{"formula": "EuCd2PSb", "sg": "P3m1", "xc": "PBEsol", "density [g cm⁻³]": 6.993, "mean NN distance [Å]": 2.790, "lattice parameter along the a axis [Å]": 4.490, "c lattice constant [Å]": 7.201, "⟨dNN⟩ (Eu site, 12-fold coordination) [Å]": 3.411}
{"formula": "ordered AlP₀.₂₅Sb₀.₇₅", "sg": "#25", "xc": "PBEsol", "density [g cm⁻³]": 3.901, "mean NN distance [Å]": 2.526, "lattice parameter along the a axis [Å]": 4.237, "lattice parameter b [Å]": 8.492, "c lattice constant [Å]": 5.965, "⟨dNN⟩ (Al site, 4-fold coordination) [Å]": 2.597}
{"formula": "Ta₂NbC₃", "sg": "#12", "case": "C2/m configuration", "xc": "PBE", "density [g cm⁻³]": 12.11, "mean NN distance [Å]": 2.232, "lattice parameter along the a axis [Å]": 5.482, "lattice parameter b [Å]": 9.496, "c lattice constant [Å]": 5.484, "conventional unit cell angle β [deg]": 109.4}
{"formula": "SnPSe₃", "sg": "#12", "xc": "rev-vdW-DF2", "density [g cm⁻³]": 4.528, "mean NN distance [Å]": 2.382, "lattice parameter along the a axis [Å]": 6.886, "lattice parameter b [Å]": 12.17, "c lattice constant [Å]": 7.128, "conventional unit cell angle β [deg]": 108.3, "lab value": "SnPSe3 (phase not stated): density 5.08 g/cm³ (monoclinic)"}
{"formula": "altaite (PbTe)", "xc": "PBEsol", "density [g cm⁻³]": 8.366, "mean NN distance [Å]": 3.215, "lattice parameter along the a axis [Å]": 6.430, "⟨dNN⟩ (Te site, 6-fold coordination) [Å]": 3.215, "lab value": "density 8.2459 g/cm³ (altaite, 298 K, X-ray), a = 6.46 Å (single crystal, 300 K)"}
{"formula": "MoGe", "sg": "#191", "xc": "PBE", "remark": "doubtful", "density [g cm⁻³]": 7.655}
{"formula": "MgTiCl₃", "sg": "#63", "xc": "PBE", "density [g cm⁻³]": 2.709, "mean NN distance [Å]": 2.491, "lattice parameter along the a axis [Å]": 4.783, "lattice parameter b [Å]": 12.79, "c lattice constant [Å]": 7.153, "⟨dNN⟩ (Ti site, 7-fold coordination) [Å]": 2.892}
{"formula": "RuCo₂Ni", "sg": "#25", "xc": "PBE", "density [g cm⁻³]": 9.868, "mean NN distance [Å]": 2.526, "lattice parameter along the a axis [Å]": 2.544, "lattice parameter b [Å]": 4.115, "c lattice constant [Å]": 4.463, "⟨dNN⟩ (Ru site, 12-fold coordination) [Å]": 2.551}
{"formula": "pyrite-type NiS₂", "case": "-1% (001) biaxial strain", "xc": "PBEsol", "density [g cm⁻³]": 4.888, "mean NN distance [Å]": 2.152, "shortest Ni–X distance (X in the first shell) [Å]": 2.295, "maximum distance from Ni to its first-shell neighbors [Å]": 2.348, "(001) out-of-plane strain [%]": 1.227, "lab value": "unstrained NiS2 (vaesite, pyrite type, Pa-3): density 4.45 g/cm³ (X-ray density from cell)"}
{"formula": "willemite-II Si₃N₄", "sg": "#220", "xc": "LDA", "density [g cm⁻³]": 3.529, "mean NN distance [Å]": 1.736, "lattice parameter along the a axis [Å]": 6.415, "minimum distance from Si to any other atom [Å]": 1.736, "lab value": "Si3N4 (phase not stated): density 3.19 g/cm³ (fibre)"}
{"formula": "hexagonal close-packed Mg", "xc": "PBEsol", "density [g cm⁻³]": 1.794, "mean NN distance [Å]": 3.149, "lattice parameter along the a axis [Å]": 3.189, "c lattice constant [Å]": 5.108, "⟨dNN⟩ (Mg site, 12-fold coordination) [Å]": 3.169, "lab value": "density 1.74 g/cm³ (hex), a = 3.2, c = 5.2 Å"}
{"formula": "TiCoNi₂Al₂", "sg": "#38", "xc": "PBE", "density [g cm⁻³]": 6.084, "mean NN distance [Å]": 2.471, "lattice parameter along the a axis [Å]": 3.843, "lattice parameter b [Å]": 3.792, "c lattice constant [Å]": 10.42, "⟨dNN⟩ (Ni site, 12-fold coordination) [Å]": 2.617}
{"formula": "RuIr", "sg": "P3m1", "xc": "PBEsol", "density [g cm⁻³]": 17.78, "mean NN distance [Å]": 2.641, "lattice parameter along the a axis [Å]": 2.710, "c lattice constant [Å]": 17.23, "⟨dNN⟩ (Ir site, 12-fold coordination) [Å]": 2.694}
{"formula": "beta-NiAl", "case": "under uniaxial strain of +1.2% in the [001] direction", "xc": "PBEsol", "density [g cm⁻³]": 6.049, "mean NN distance [Å]": 2.481, "shortest Al–X distance (X in the first shell) [Å]": 2.481, "maximum distance from Al to its first-shell neighbors [Å]": 2.481, "mean ε_trans [%]": -0.418, "lab value": "unstrained NiAl (B2, Pm-3m): density 5.9 g/cm³ (approximate)"}
{"formula": "Pt₃Zn₃AlIn", "sg": "#38", "xc": "PBE", "density [g cm⁻³]": 12.12, "mean NN distance [Å]": 2.615, "lattice parameter along the a axis [Å]": 4.143, "lattice parameter b [Å]": 7.365, "c lattice constant [Å]": 8.289, "⟨dNN⟩ (In site, 10-fold coordination) [Å]": 2.827}
{"formula": "HfN", "sg": "F-43m", "case": "+2% biaxial strain in the (110) plane", "xc": "PBEsol", "density [g cm⁻³]": 10.76, "mean NN distance [Å]": 2.122, "shortest N–X distance (X in the first shell) [Å]": 2.122, "maximum distance from N to its first-shell neighbors [Å]": 2.137, "(110) out-of-plane strain [%]": -1.635, "lab value": "unstrained HfN (Fm-3m): density 14 g/cm³"}
{"formula": "Bi₂RuAlO₆", "sg": "#87", "xc": "PBE", "density [g cm⁻³]": 9.058, "mean NN distance [Å]": 2.039, "lattice parameter along the a axis [Å]": 5.452, "c lattice constant [Å]": 7.918, "⟨dNN⟩ (Bi site, 8-fold coordination) [Å]": 2.593}
{"formula": "Co", "sg": "#229", "xc": "PBE", "density [g cm⁻³]": 8.849, "mean NN distance [Å]": 2.431, "lattice parameter along the a axis [Å]": 2.807, "minimum distance from Co to any other atom [Å]": 2.431, "lab value": "a = 2.82 Å (bcc); Co (P63/mmc): density 8.71 g/cm³ (288 to 293 K)"}
{"formula": "Sn₄GeSeTe₄", "sg": "#160", "xc": "PBEsol", "density [g cm⁻³]": 6.475, "mean NN distance [Å]": 2.992, "lattice parameter along the a axis [Å]": 4.338, "c lattice constant [Å]": 53.67, "⟨dNN⟩ (Sn site, 6-fold coordination) [Å]": 3.118}
{"formula": "ordered Cd₀.₅Zn₀.₅O", "sg": "#156", "xc": "PBEsol", "density [g cm⁻³]": 6.247, "mean NN distance [Å]": 2.018, "lattice parameter along the a axis [Å]": 3.380, "c lattice constant [Å]": 5.636, "⟨dNN⟩ (Cd site, 4-fold coordination) [Å]": 2.170}
{"formula": "ordered NbGe₀.₅Sn₀.₅", "sg": "#156", "xc": "PBE", "density [g cm⁻³]": 7.530, "mean NN distance [Å]": 2.841, "lattice parameter along the a axis [Å]": 3.242, "c lattice constant [Å]": 18.27, "⟨dNN⟩ (Nb site, 4-fold coordination) [Å]": 2.799}
{"formula": "PtCo3CuAl3", "sg": "P4mm", "xc": "PBE", "density [g cm⁻³]": 8.775, "mean NN distance [Å]": 2.479, "lattice parameter along the a axis [Å]": 2.892, "c lattice constant [Å]": 11.69, "⟨dNN⟩ (Co site, 14-fold coordination) [Å]": 2.654}
{"formula": "Sr₂HfZrO₆", "sg": "#123", "xc": "PBEsol", "density [g cm⁻³]": 6.425, "mean NN distance [Å]": 2.230, "lattice parameter along the a axis [Å]": 4.119, "c lattice constant [Å]": 8.239, "⟨dNN⟩ (Sr site, 12-fold coordination) [Å]": 2.913}
{"formula": "Sn₂ZrTiO₆", "sg": "#99", "xc": "PBEsol", "density [g cm⁻³]": 5.840, "mean NN distance [Å]": 1.995, "lattice parameter along the a axis [Å]": 5.543, "c lattice constant [Å]": 4.372, "minimum distance from Sn to any other atom [Å]": 2.384}
{"formula": "rock salt NaCl", "xc": "r2SCAN", "density [g cm⁻³]": 2.218, "mean NN distance [Å]": 2.797, "lattice parameter along the a axis [Å]": 5.593, "⟨dNN⟩ (Cl site, 6-fold coordination) [Å]": 2.797, "lab value": "density 2.163 g/cm³ (rocksalt, single crystal), a = 5.628 Å (rock salt, native rock salt, trace KCl)"}
{"formula": "BaPbHf₂O₆", "sg": "#8", "xc": "r2SCAN", "density [g cm⁻³]": 9.258, "mean NN distance [Å]": 2.168, "lattice parameter along the a axis [Å]": 5.901, "lattice parameter b [Å]": 5.852, "c lattice constant [Å]": 8.284, "conventional unit cell angle β [deg]": 90.00}
{"formula": "Pb₃HgTe₄", "sg": "#166", "xc": "PBE", "density [g cm⁻³]": 8.192, "mean NN distance [Å]": 3.215, "lattice parameter along the a axis [Å]": 4.586, "c lattice constant [Å]": 44.49, "⟨dNN⟩ (Te site, 6-fold coordination) [Å]": 3.233}
{"formula": "LaYPt4Ge4", "sg": "P4mm", "xc": "PBEsol", "density [g cm⁻³]": 11.59, "mean NN distance [Å]": 2.628, "lattice parameter along the a axis [Å]": 4.321, "c lattice constant [Å]": 9.969, "Ge-site bond distance averaged over the first neighbor shell [Å]": 2.501}
{"formula": "Pb₄SSeTe₂", "sg": "#12", "xc": "LDA", "density [g cm⁻³]": 8.470, "mean NN distance [Å]": 3.022, "lattice parameter along the a axis [Å]": 14.44, "lattice parameter b [Å]": 4.363, "c lattice constant [Å]": 7.555, "conventional unit cell angle β [deg]": 100.0}
{"formula": "ordered Sn₀.₅Ge₀.₅Se₂", "sg": "#65", "xc": "PBE", "density [g cm⁻³]": 5.251, "mean NN distance [Å]": 2.633, "lattice parameter along the a axis [Å]": 9.005, "lattice parameter b [Å]": 9.057, "c lattice constant [Å]": 3.934, "⟨dNN⟩ (Se site, 3-fold coordination) [Å]": 2.677}
{"formula": "Ge₃As₄", "sg": "#220", "case": "+1.6% (001) biaxial strain", "xc": "PBEsol", "density [g cm⁻³]": 5.554, "mean NN distance [Å]": 2.478, "shortest Ge–X distance (X in the first shell) [Å]": 2.477, "maximum distance from Ge to its first-shell neighbors [Å]": 2.480, "(001) out-of-plane strain [%]": -3.002}
{"formula": "Re2SSe2Te", "sg": "P-3m1", "xc": "PBE+D3(BJ)", "density [g cm⁻³]": 9.638, "mean NN distance [Å]": 2.507, "lattice parameter along the a axis [Å]": 3.283, "c lattice constant [Å]": 25.46, "⟨dNN⟩ (Re site, 6-fold coordination) [Å]": 2.545}